{"formula": "TiTaN2", "sg": "I4_1/amd", "case": "F in an interstitial position, alternative low-energy F site with 2 Ti + 1 Ta + 4 N neighbours, host N atoms pushed off their lattice sites, 0.78 Å from the closest ideal N site", "xc": "r2SCAN", "remark": "not checked against measurements; the real crystal is probably full of vacancies, unlike this ideal one", "energy relative to r2SCAN's most stable site (F next to 1 Ti, 2 Ta and 4 N, host N displaced off the lattice sites), without zero-point energy [eV]": 0.11}